When Ca3Ag (Pm-3m) is calculated with DFT-PBE, the formation enthalpy is -0.05 eV per atom.
When In<sub>2</sub>Ga<sub>3</sub>AlAs<sub>3</sub>P<sub>3</sub> (#8) is calculated with DFT-PBEsol, the formation enthalpy is -0.30 eV per atom.
We ran DFT (LDA) on ilmenite zinc metastannate (remark: doubtful: it includes the strain energy of another functional's geometry) and found that its formation enthalpy is -1.81 eV per atom.
Experiment gives WO2 (P21/c) a formation enthalpy of -560.3 kJ/mol (298 K). When tungsten dioxide (#14) is calculated with AM05 (remark: doubtful: it includes the strain energy of another functional's geometry), the formation enthalpy is -1.65 eV per atom.
When an ultrathin sheet of NbWS<sub>2</sub>Se<sub>2</sub> (#8) (1L nanosheet) is calculated with r2SCAN+rVV10 (remark: doubtful: it includes the strain energy of another functional's geometry), the formation enthalpy is -0.84 eV per atom.
When ordered Cd<sub>0.2</sub>Zn<sub>0.8</sub>S (#160) is calculated with DFT-PBEsol, the formation enthalpy is -0.76 eV per atom.
We ran PBE+D3 on ordered HgS<sub>0.5</sub>Te<sub>0.5</sub> (#160) (remark: doubtful: it includes the strain energy of another functional's geometry) and found that its formation enthalpy is -0.08 eV per atom.
We ran PBE+D3(BJ) on an ultrathin sheet of orthorhombic silver(II) fluoride (1L nanosheet) and found that its formation enthalpy is -0.95 eV per atom.